DFT results

At the r2SCAN level, LiPrGe in No. 189 shows a mean atomic volume of 22.9 Å^3/atom. According to r²SCAN+rVV10, La10Bi3Te3 in No. 189 has a width of the hyperbolic region of 0.00 eV and a mean imaginary dielectric constant ε₂ due to interband transitions at wavelengths of 800 to 2500 nm of 27. At the r2SCAN level, Sr10TiRu4O20 in I4/mmm shows an average atomic basin volume of strontium from Bader analysis of 16.3 Å³, an average atomic basin volume of titanium from Bader analysis of 6.7 Å³, an average atomic basin volume of ruthenium from Bader analysis of 10.2 Å³ and an average atomic basin volume of oxygen from Bader analysis of 13.4 Å³. According to r2SCAN, TaNi3Se4 in No. 215 has an interband imaginary permittivity ε″ at 0.5 eV of 21, an interband imaginary permittivity ε″ at 0.75 eV of 17, an interband imaginary permittivity ε″ at 1 eV of 12, an interband imaginary permittivity ε″ at 1.25 eV of 6.0, an interband imaginary permittivity ε″ at 1.5 eV of 5.1 and an interband imaginary permittivity ε″ at 2 eV of 2.4. At the r2SCAN level, La5PdGa4 in No. 123 shows a mean atomic volume of 26.4 Å^3/atom. At the r²SCAN shifted to the HSE06 gap level, SrHfGe2O7 in C2 shows a zero-frequency electronic refractive index of 1.79, a high-frequency dielectric constant ε_∞ of 3.19, a refractive index n (λ = 589 nm) of 1.81, a zero-frequency electronic birefringence Δn(0) of 0.041, a Δn at 589 nm of 0.042 and an Abbe's number of 51. According to r²SCAN + spin-orbit coupling, Ba4Pd3O9 in No. 1 has a valence-band spin splitting of 13 meV, a valence-band spin-splitting coefficient α of 0.06 eV Å and a magnitude of the conduction-band spin splitting of 0.00 meV. According to r²SCAN+rVV10 shifted to the HSE06 gap, Cu3(SeO3)2Cl2 in No. 12 has a direct absorption edge (α = 1 μm⁻¹) of 3.52 eV, a calculated excess of the optical onset over the energy gap of 0.27 eV, a direct absorption edge (α = 10 μm⁻¹) of 3.64 eV, a coefficient of direct absorption for 589 nm light of 0.00 per μm and a η_max of an ideal 0.5 μm thick solar cell (direct transitions only) of 1.1 %.